According to r2SCAN+D3(BJ), a sheet of LiZnCl3 (Cmc21) (3 layers) has an electron affinity of 2.97 eV.
According to r2SCAN meta-GGA, Zr$_2$CoPtCu$_2$Al$_2$ (P-4m2) has an a of 4.378 Å, a c lattice constant of 6.303 Å, a D$_{calc}$ of 8.490 g/cm³, a mean nearest-neighbour distance of 2.671 Å and a Co–neighbour distance averaged over the 8 closest atoms of 2.659 Å.
According to r2SCAN+D3(BJ)-ATM, Ca$_3$Ag$_2$F$_8$ (P2/m) has an enthalpy of formation of -3.19 eV/atom.
According to HSE06 hybrid DFT, SnSb$_2$Te$_4$ (R-3m) has a calculated widest gap in the density of states around E$_F$ of 0.529 eV and a calculated E$_{LUMO}$ − E$_{HOMO}$ of 0.529 eV.
At the r2SCAN meta-GGA level, a neutral oxygen vacancy (VO) (site 3 of 3) in MgY$_2$HfO$_6$ (P2$_1$/c) (40-atom host supercell, chemical potentials taken from the elemental phases) shows an energy of formation of 7.17 eV.
At the r2SCAN meta-GGA level, Ti6NO2 (P-31m) shows an a of 5.138 Å, a c lattice constant of 4.768 Å, a D$_{calc}$ of 5.077 g/cm³, a mean nearest-neighbour distance of 2.071 Å and a smallest interatomic separation of 2.060 Å.
At the DFT (PBEsol) level, a (010) thin film of TiSiO$_4$ (titanium orthosilicate) (~9 Å thick, indexed on the ordered crystal's axes, outermost O replaced by Se) shows a net magnetization of 0.04 Bohr magnetons per atom.
At the HSE06 hybrid DFT level, tellurium incorporated on the sulfur sublattice (TeS) (next to 2 Ag and 2 As) in Ag$_2$AsS$_3$ (Cm) (1/15 substitution) (remark: doubtful: the cells may differ in a second way, such as a distortion that only some of them made, so their differences needn't come from the stated change) shows an energy of substitution of 0.06 eV.
According to GW (G₀W₀@r2SCAN), strontium incorporated on the calcium sublattice (SrCa) in KCaCl$_3$ (potassium calcium chloride) (Cmcm) (1/6 substitution) has a calculated widest gap in the density of states around E$_F$ of 8.353 eV and a calculated E$_{LUMO}$ − E$_{HOMO}$ of 8.353 eV.
At the WC level, a (110) film of Zr3Fe2Cu (about 9 Å thick) shows a DOS within ~0.2 eV of E$_F$ of 0.859 states/eV per atom.
According to PET-OMat-S (machine-learned potential), GaB2As3 (Cm) has an atomic volume of 16.8 Å³ per atom.
At the r2SCAN meta-GGA level, BeAl$_{13}$P$_4$As$_{10}$ (C2) shows a calculated widest gap in the density of states around E$_F$ of 1.595 eV and a calculated E$_{LUMO}$ − E$_{HOMO}$ of 0.000 eV.